r2SCAN shifted to the HSE06 gap run on Sr2ZnWO6 (P21/c) finished: refractive index at long wavelengths = 2.08, electronic permittivity = 4.33, refractive index at 589 nm = 2.14, birefringence at long wavelengths = 0.008, birefringence at 589 nm = 0.008, Abbe number = 28